Calculated properties

According to DFT (PBE), CsLiPb2Cl6 (P4/mmm) (at 3 GPa) has a ΔV/V_0 of -11.15 %.
At the SevenNet-0 (machine-learned potential) level, ordered Hg0.125Mg0.875Te (Pm) shows a mean atomic volume of 34.8 Å³/atom.
At the PET-MAD-S 1.6 (machine-learned potential) level, ordered Sn0.5Ge0.5P (I-42d) shows a lowest optical-branch frequency at the BZ center (negative for an imaginary mode) of 43.11 cm⁻¹.
At the DFT (PBE) level, HfZrO4 (Cmmm) (+0.5% biaxial strain in the (001) plane) shows a directionally averaged hole effective mass (harmonic mean) of 2.101 m0, a strain energy per atom of 0.554 meV per atom and a mean in-plane stress σ_∥ (positive = tensile) of 1.681 GPa.
According to SevenNet-0 (machine-learned potential), As2Na2S6Sn (P-3) (remark: without LO-TO splitting) has a maximum zone-center phonon frequency (no LO-TO splitting) of 359 cm⁻¹.
According to SCAN, AsFe6Sn (P-6m2) has a total magnetic moment per atom of 1.99 μ_B/atom.
At the DFT (PBEsol) level, GeNiPtSi (Pmn2_1) shows a maximum distance from Ni to its first-shell neighbors of 3.012 Å.
At the DFT-LDA level, RuFeS4 (P2/m) (+1.5% biaxial strain in the (010) plane) shows a theoretical E_gap of 0.65 eV.